interstitial oxygen impurity at the 61.9° asymmetrical (1 -5 5)/(-7 -1 1) boundary (Σ = 17) in CoSi2 (fluorite structure), site ranked 70 of 77 by stability with a machine-learned interatomic potential (1 = most stable), 0.99 solute atoms/nm² / r2SCAN (remark: may depend on the cell's size) / nearest-neighbor O-Si distance (shortest) 1.66 Å / Voronoi volume of the oxygen solute atom 11.2 Å³
IrSi (Pnma), interstitial O, most stable site, O next to 1 Si and 3 Ir / r2SCAN / shortest O-Si interatomic distance 1.67 Å / shortest O-Ir interatomic distance 2.14 Å / d(O–nearest ideal Si site) 1.22 Å
hexagonal Pd2Si (P-62m), point defect O_i, lowest-energy site, O coordinated by 2 Si, host Si pushed off lattice sites / r2SCAN / shortest O-Si interatomic distance 1.68 Å / d(O–nearest occupied ideal Si site) 1.08 Å / distance from O to the nearest Si vacancy 2.5 Å